Calculated properties

[r2SCAN+rVV10] initially bare α-Al2O3(1-102), after replacing 12.3 O per nm² by S, 1.22 nm² cell (remark: a rebuilt layer, which a real surface needn't reach): mean net Bader charge before modification, lifted surface Al atoms bonded to 4 added S atoms = 2.58 e, mean Bader charge on the modified surface, lifted Al bonded to 4 added S = 2.36 e
[r2SCAN+rVV10] GaN(10-10), with one OH on each top Ga and one H on each top N, after adsorbing 2.0 HCl per nm², 0.99 nm² cell: initial mean Bader charge of surface O later bonded to 1 added H = -1.26 e, ⟨q_Bader⟩ after modification, surface O coordinated by 1 added H = -1.23 e